Simulation summary

When a Pb contact to CdTe(001) is calculated with r²SCAN, the areal energy density of the interface is 0.298 J/m^2.
We ran r²SCAN on a ScSi contact to Si(100), with segregated Te and found that its areal energy density of the interface is 1.03 J/m^2.
We ran r²SCAN on a RuO₂ contact to Ge(100) and found that its areal energy density of the interface is -1.10 J/m^2.
We ran r²SCAN on a Cu contact to InAs(100) and found that its areal energy density of the interface is 1.03 J/m^2.
When Ru on Ga2AsSb(110) is calculated with r²SCAN, the areal energy density of the interface is 0.856 J/m^2.
When a Ca contact to GaAs(110) is calculated with r²SCAN, the areal energy density of the interface is -2.83 J/m^2.
We ran r²SCAN on a NiSi contact to InAlAs₂(001) and found that its areal energy density of the interface is 1.28 J/m^2.
When Sc3Si5 on Ge(001) is calculated with r²SCAN, the areal energy density of the interface is 0.332 J/m^2.